Computed values

Calculations on Cu(Fe) in FeMn₃P₂ in No. 6 (1 out of 4) with PBEsol+DMFT yield a highest long-lived on-site d-electron moment in the paramagnetic (PM) phase of 3.151 μB and a largest instantaneous d-shell magnetic moment of 3.388 μB.